Computed values

## monoclinic Ge1 S1 Se1 Sn1 [#6]
r2SCAN results
calculated width of the largest electronic gap close to EF: 0.847 eV
calculated occupied-unoccupied gap: 0.847 eV